[r²SCAN] HI3Rb4 (#65) (remark: doubtful): hole mass (harmonic mean over directions) = 7.004 m_e
[MACE-MPA-0 (machine-learned potential)] MgO6Sn2Zn (#146): elastic constant C44 = 43.05 GPa, Poisson's ratio (Hill average) = 0.326, longitudinal speed of sound in a polycrystal = 6.131 km/s, transverse speed of sound in a polycrystal = 3.113 km/s, elastic Debye temperature = 456.3 K
[PBEsol] dihafnium silicide (#140), (001) plane strained biaxially by -1.2%: volume = 17.9 Å³ per atom
[PBEsol] La2ZnPdO6 (R-3): elastic constant C13 = 117.9 GPa, elastic constant C33 = 236.2 GPa, elastic constant C44 = 45.11 GPa, Poisson's ratio (Hill average) = 0.362, longitudinal speed of sound in a polycrystal = 5.599 km/s, transverse speed of sound in a polycrystal = 2.603 km/s
[rVV10] AlCl6Sc (#5), lattice parameters set to YAlCl6 values: lowest optical phonon at the zone centre (negative if imaginary) = 81.54 cm⁻¹
[PET-MAD-S 1.6 (machine-learned potential)] VAl (Pmma): energy of formation = -0.25 eV per atom
[vdW-DF-cx] In2AlAs2Bi (Cm) (remark: doubtful: it includes the strain energy of another functional's geometry): energy of formation = -0.13 eV per atom
[PBEsol] InNZn2 (#166): density of states within about 0.2 eV of the Fermi level = 0.267 states/eV per atom, mean Fermi velocity = 6.096 10⁵ m/s, shear modulus (Hill average) = 38.40 GPa, Young's modulus (Hill average) = 99.99 GPa, elastic constant C11 = 164.9 GPa, elastic constant C12 = 70.99 GPa
[HSE12] BaGa2Mg4Si (#123): volume = 24.0 Å³ per atom
[SevenNet-l3i5 (machine-learned potential)] CNRu2W2 (#119): lowest optical phonon at the zone centre (negative if imaginary) = -301.1 cm⁻¹
[r²SCAN] As2Ga2In2PSb (#35): density = 5.288 g/cm³, mean distance to the nearest neighbour = 2.510 Å, lattice constant a = 8.393 Å, lattice constant b = 8.401 Å, lattice constant c = 5.983 Å, mean distance from P to its 4 nearest neighbours = 2.507 Å
[PBEsol] CHfN3Nb3 (#156): lowest optical phonon at the zone centre (negative if imaginary) = 96.32 cm⁻¹, resistivity from phonons at 300 K (in the basal plane) = 42.12 μΩ cm, resistivity from phonons at 300 K (along c) = 31.84 μΩ cm, electron-phonon coupling constant λ = 0.590, electrons' mean free path at 300 K = 4.053 nm